1. rhombohedral Zn2PdBa (No. 166), +3.6% isotropic strain within the (0001) plane: DFT-PBEsol atomic volume 24 Å3/atom
2. cubic Ru2ZrGe (No. 225): TM atomic volume 15 Å3/atom
3. IrCu2Al4 (Cmmm): DFT-PBEsol atomic volume 14 Å3/atom
4. monoclinic Sn3Cd3Se2Te4 (No. 12): DFT-r2SCAN atomic volume 29 Å3/atom